First-principles data

At the r2SCAN+rVV10 level, calcium nickel gallium carbide (Ca<sub>2</sub>Ni<sub>2</sub>GaC) (No. 71) shows a density of electronic states g(E) within roughly 0.2 eV on either side of the Fermi level of 0.409 states/eV per atom. According to r²SCAN, the point defect Ge<sub>Al</sub> (next to 6 Al, 3 Hf and 3 Nb) in hafnium niobium aluminum carbide (Hf<sub>3</sub>NbAl<sub>2</sub>C<sub>2</sub>) (No. 156) (1 out of 8) has a density of electronic states g(E) within roughly 0.4 eV on either side of the Fermi level of 0.299 states/eV per atom. According to HSE06, the (100) surface of Pd4Ge (Cmmm) (4.0 Å film) (remark: doubtful) has a density of electronic states g(E) within roughly 0.2 eV on either side of the Fermi level of 0.264 states/eV per atom. At the r²SCAN level, a (110)-oriented surface of Mg-Ni-Zn compound Mg<sub>5</sub>NiZn<sub>4</sub> (No. 123) (6.7 Å thick layer) shows an average nearest-neighbour interatomic distance of 2.722 Å. At the PBEsol level, a (10-10)-oriented surface of Mg-Sc-Ni compound MgScNi (No. 189) (6.1 Å thick layer) shows a calculated E<sub>g</sub> of 0.00 eV. At the LC-ωPBE level, CdZn3STe3 (Pmm2) shows a calculated largest spacing between adjacent energy levels near the Fermi level of 5.990 eV and a calculated highest occupied to lowest unoccupied eigenvalue gap of 5.990 eV. At the r²SCAN level, the point defect In<sub>Ag</sub> (site 1 of 4) in Ag-Cu-Al compound Ag<sub>4</sub>Cu<sub>3</sub>Al (No. 160) (1 out of 16) shows a ΔE<sub>sub</sub> of -0.24 eV. According to r²SCAN, a (100)-oriented surface of Nb-W-Mo compound Nb<sub>3</sub>WMo<sub>2</sub> (No. 65) (9.0 Å thick layer) (remark: doubtful: the cells may differ in a second way, such as a distortion that only some of them made, so their differences needn't come from the stated change) has a surface formation energy of 2.74 J/m^2. At the HSE06 level, zirconium titanium iron arsenide (ZrTi<sub>3</sub>Fe<sub>2</sub>As<sub>3</sub>) (No. 38) shows a calculated E<sub>g</sub> of 0.00 eV. At the SevenNet-0 (machine-learned potential) level, cesium potassium zinc antimonide (Cs<sub>2</sub>K<sub>2</sub>ZnSb<sub>2</sub>) (No. 166) shows an E<sub>form</sub> of -0.43 eV/atom. According to HSE06, the point defect Mn<sub>Nb</sub> in beta-W-type Nb<sub>3</sub>In (1 out of 24) (remark: doubtful: it includes the strain energy of another functional's geometry) has a ΔE<sub>sub</sub> of -0.18 eV. According to LDA, In3Ga5Se5S3 (P3m1) has a calculated largest spacing between adjacent energy levels near the Fermi level of 0.632 eV and a calculated highest occupied to lowest unoccupied eigenvalue gap of 0.632 eV. According to r2SCAN+rVV10, a (100)-oriented surface of hafnium nickel germanide (HfNiGe<sub>2</sub>) (No. 31) (3.9 Å thick layer) (remark: doubtful: it includes the strain energy of another functional's geometry) has a surface formation energy of 1.39 J/m^2. At the WC level, Bi substituting for Ca in CaPdF4 (I4/mcm) (1 in 4) shows a total spin moment m<sub>s</sub> of the cell of 0.968 μ_B and a highest spin moment of any atom of 0.243 μ_B. At the PET-MAD-S 1.6 (machine-learned potential) level, dicopper tin trisulfide (No. 36) shows a lowest zone-centre optic mode frequency (negative when imaginary) of 53.49 cm-1. According to WC, the Pt-Pd-Cu compound Pt<sub>4</sub>PdCu<sub>7</sub> (No. 164) has a density of electronic states g(E) within roughly 0.4 eV on either side of the Fermi level of 0.440 states/eV per atom. At the PBEsol level, the Ir-Ni-Pt-Ag compound IrNi<sub>5</sub>PtAg (No. 24) shows an E<sub>form</sub> of 0.09 eV/atom. At the r²SCAN level, a (100)-oriented surface of YRh<sub>2</sub>B<sub>2</sub>C (No. 139) (3.7 Å thick layer) shows a surface formation energy of 1.98 J/m^2. According to mBEEF, the Cr-Fe-Rh compound CrFe<sub>4</sub>Rh (No. 216) has a density of electronic states g(E) within roughly 0.4 eV on either side of the Fermi level of 0.979 states/eV per atom, a spin polarization near the Fermi level of 24.90 % and a highest spin moment of any atom of 3.335 μ_B. At the LDA level, the point defect Se<sub>P</sub> in titanium phosphide (Ti<sub>4</sub>P<sub>3</sub>) (No. 220) (1 out of 12) shows a density of electronic states g(E) within roughly 0.4 eV on either side of the Fermi level of 0.746 states/eV per atom. At the HSE06+D3 level, Cd2SnBr6 (C2/m) shows a calculated minimum direct band gap of 3.632 eV. At the r²SCAN level, a (110)-oriented surface of zirconium ruthenium palladium silicide (Zr<sub>2</sub>Ru<sub>3</sub>PdSi<sub>3</sub>) (No. 38) (3.5 Å thick layer) shows a work function of 3.96 eV. According to r²SCAN, cesium erbium sulfide (CsErS<sub>2</sub>) (No. 166) has a magnetic moment of 0.75 μB per atom. At the SCAN+rVV10 level, the neutral point defect Se<sub>Te</sub> (site 2 of 2) in Pt<sub>5</sub>S<sub>5</sub>Se<sub>3</sub>Te<sub>2</sub> (No. 156) (45-atom supercell, referenced to the pure elements) (remark: doubtful: it includes the strain energy of another functional's geometry) shows a formation energy of -0.22 eV.